* Zr-doped (112̄2)[11̄00] symmetric tilt GB in hcp Ru, areal solute density 1/0.95 nm⁻²: DFT (r2SCAN) (remark: not checked against measurements; the host has moments that may be an artifact) free-surface segregation energy from a substitutional site in bulk Ru (negative if bound) (solute at its most stable site on either fracture surface) -1.58 eV